FeNiZn2 in P4/mmm, No. 123 by hybrid DFT (HSE06) -> volume 12.7 Å³/atom
BiCuO4 in Cmmm, No. 65 by DFT (r2SCAN) -> longest distance from O to its first shell of neighbours 2.357 Å